DFT results

Calculations on amorphous In18Te69Se13 with r2SCAN+rVV10 (remark: a learned potential made the glass) yield a mass density of 5.741 g/cm3, a Young's modulus (Y) of 22.4 GPa, an average coordination number of 2.86, a bond length averaged over all bonds of 2.820 angstrom and a ΔEf of -0.123 eV per atom.

Calculations on Si–Mg–O–N glass (28.2 at.% Si, 12.1 at.% Mg, 41.8 at.% O and 17.9 at.% N) with r2SCAN with HSE06's shift (remark: a learned potential made the glass) yield a theoretical optical band gap Eg from the Tauc plot of 5.63 eV and an index of refraction (n) for 633 nm light of 1.695.

With r2SCAN with HSE06's shift, we obtain for Ti19.1Nb7.9Bi5.9O67 glass (remark: a learned potential made the glass) a theoretical optical band gap Eg from the Tauc plot of 3.80 eV and an index of refraction (n) for 633 nm light of 2.403.

With r2SCAN with HSE06's shift, we obtain for GeSbTeSe glass (atomic ratio Ge:Sb:Te:Se = 20:28:5:47) (remark: a learned potential made the glass) an index of refraction (n) for 1550 nm light of 3.570.

Calculations on Ta27.6Pb1.8O70.7 glass with r2SCAN with HSE06's shift (remark: a learned potential made the glass) yield a theoretical optical band gap Eg from the Tauc plot of 4.59 eV and an index of refraction (n) for 633 nm light of 2.100.

With r²SCAN, we obtain for amorphous Co59P21Fe20 (remark: a learned potential made the glass) a mass density of 7.813 g/cm3, an average coordination number of 12.1, a bond length averaged over all bonds of 2.503 angstrom and a ΔEf of -0.135 eV per atom.

Calculations on GeTeSe glass (atomic ratio Ge:Te:Se = 5:79:16) with r2SCAN+rVV10 (remark: a learned potential made the glass) yield a mass density of 5.462 g/cm3, a Young's modulus (Y) of 17.1 GPa, an average coordination number of 2.24, a bond length averaged over all bonds of 2.724 angstrom and a ΔEf of 0.0857 eV per atom.

Calculations on Si24.8Al5.3B3.5Mg1.8O64.6 glass with r2SCAN+rVV10 (remark: a learned potential made the glass) yield a mass density of 2.211 g/cm3, a Young's modulus (Y) of 62.4 GPa, a mean cation coordination number of 3.95, a bond length averaged over all bonds of 1.648 angstrom and a ΔEf of -2.93 eV per atom.

Calculations on Zr21Ti12.3O66.7 glass with r2SCAN+rVV10 (remark: a learned potential made the glass) yield a mass density of 4.927 g/cm3, a Young's modulus (Y) of 132 GPa, a mean cation coordination number of 6.19, a bond length averaged over all bonds of 2.068 angstrom and a ΔEf of -3.53 eV per atom.

With r²SCAN, we obtain for Si–Al–B–O–N glass (24.8 at.% Si, 8.6 at.% Al, 4.1 at.% B, 50 at.% O and 12.5 at.% N) (remark: a learned potential made the glass) a DC dielectric constant of 5.44.

With r²SCAN, we obtain for amorphous Al36La36Ta28 oxide (remark: a learned potential made the glass) a formation energy E_f of -3.327 eV per atom.

Calculations on SiC19 glass (2.720 g/cm3) with r2SCAN+rVV10 (remark: a learned potential made the glass) yield a Young's modulus (Y) of 415 GPa, an average coordination number of 3.40, a bond length averaged over all bonds of 1.532 angstrom, a ΔEf of 0.601 eV per atom and a scalar pressure of 3.7 GPa.

With r2SCAN+rVV10, we obtain for amorphous Zn72Mg15Sn13 oxide (remark: a learned potential made the glass) a mass density of 5.453 g/cm3, a Young's modulus (Y) of 102 GPa, a mean cation coordination number of 4.46, a bond length averaged over all bonds of 2.002 angstrom and a ΔEf of -1.77 eV per atom.

Calculations on GeSbS glass (atomic ratio Ge:Sb:S = 22:19:59) with a learned potential yield a mass density of 3.459 g/cm3, an atomic number density of 35.89 atoms/nm³ and an average coordination number of 2.654.

With r2SCAN with HSE06's shift, we obtain for GeAsSe glass (atomic ratio Ge:As:Se = 16:5:79) (remark: a learned potential made the glass; this method failed a lab check: Tauc gap, between like materials) a theoretical optical band gap Eg from the Tauc plot of 1.65 eV.

With r2SCAN+rVV10, we obtain for Ta16.3Bi8.5Ti5.9Pb2O67.3 glass (remark: a learned potential made the glass) a mass density of 7.371 g/cm3, a Young's modulus (Y) of 70.6 GPa, a mean cation coordination number of 5.66, a bond length averaged over all bonds of 2.094 angstrom and a ΔEf of -2.67 eV per atom.